1. extra F atom at an interstitial site in a stack of monoclinic HfO2(010) between TiN(001) electrodes, 2.3 angstrom beneath interface no. 1 within the electrode, 9.4×10¹³ per square centimetre: HSE06 hybrid DFT (remark: one site in one model; the defect moves or rebonds away from this site; only its sign was checked against measurements) electron injection barrier shift (positive = EWF increase) 0.00 eV
2. interstitial O in a stack of monoclinic ZrO2(010) between TiN(001) electrodes with 5.5 more O per nm², 1.8 Å from the electrode's outer plane at interface 2, 9.2×10¹³ per cm²: DFT (PBEsol) (remark: one site in one model; the defect moves or rebonds away from this site; includes a wider rearrangement of the stack; only its sign was checked against measurements) electron injection barrier shift (positive = EWF increase) 0.06 eV
3. Cl_O in an MIM capacitor (orthorhombic Hf0.5Zr0.5O2 insulator, TiN(111) electrodes), interface #1, 1.6 Å from the electrode's outermost atomic layer, first shell of 3 Ti and 1 Zr, 6.3×10¹³/cm²: DFT (PBEsol) (remark: one site in one model; the defect moves or rebonds away from this site; the oxide holds a little charge at the Fermi level; only its sign was checked against measurements) electron injection barrier shift (positive = EWF increase) -0.02 eV
4. silicon substituted for molybdenum in a stack of amorphous Al2O3 sandwiched between Mo(110) electrodes with 6.2 extra oxygen atoms per square nanometer, interface 1, first electrode layer from the oxide, 6 molybdenum and 3 oxygen neighbours, N = 8.9×10¹³ cm⁻²: DFT (PBEsol) (remark: one site in one model; only its sign was checked against measurements) electron injection barrier shift (positive = EWF increase) 0.22 eV
5. interstitial F in a stack of monoclinic HfO2(001) between Ti3AlC(001) electrodes, 4.1 Å inside the electrode from interface 1, 7.5×10¹³ per cm²: r2SCAN meta-GGA (remark: one site in one model; only its sign was checked against measurements) electron injection barrier shift (positive = EWF increase) 0.00 eV
6. N on O's site in a stack of amorphous HfO2 between W(110) electrodes with 6.2 more O per nm², 1.3 Å from the electrode's outer plane at interface 1, at a site bonded to 1 Hf + 2 W, 8.8×10¹³ per cm²: HSE06 hybrid DFT (remark: one site in one model; only its sign was checked against measurements) electron injection barrier shift (positive = EWF increase) 0.01 eV
7. H_O substitutional defect in the TaN(001)/m-HfO2(001)/TaN(001) heterostructure, interface #1, 2.3 Å from the electrode's outermost atomic layer, first shell of 2 Hf and 1 Ta, 7.5×10¹³/cm²: r2SCAN meta-GGA (remark: one site in one model; the defect moves or rebonds away from this site; includes a wider rearrangement of the stack; another form of the defect shifts it differently; only its sign was checked against measurements) electron injection barrier shift (positive = EWF increase) -0.19 eV
8. interstitial O in a stack of monoclinic HfO2(010) sandwiched between Pt(111) electrodes, 2.9 angstrom beneath interface no. 1 within the electrode, 9.4×10¹³ per square centimetre: DFT (PBEsol) (remark: one site in one model; only its sign was checked against measurements) electron injection barrier shift (positive = EWF increase) 0.02 eV